* CdAl2Se4 [Fd-3m, no. 227], neutral V_Cd center, cell size N_atoms = 28: DFT-LDA (remark: doubtful: the moment doesn't fit the electron count, so bands are partly filled on this k-mesh) net spin moment of the cell 1.252 μB, largest spin moment on one atom 0.190 μB
* CsMnI3 [P63/mmc], Sr substituting for Cs, 1 in 6: PW91 (remark: doubtful) net spin moment of the cell 0.142 μB, largest spin moment on one atom 4.138 μB